Crystal  Symmetry  System  Functional  Result
Al2 Ge1 Se1  I-42d  -0.8% biaxial strain in the (001) plane  HSE06 hybrid DFT  calculated min. direct gap 2.039 eV; hole effective mass m_h* harmonically averaged over directions 0.482 m₀; energy difference ΔE with respect to the unstrained lattice 1.052 meV/atom; average in-plane stress (tensile positive) -0.819 GPa
Au1 Br6 Cu1 K2  I4/mmm  -  HSE06 hybrid DFT  calculated min. direct gap 0.829 eV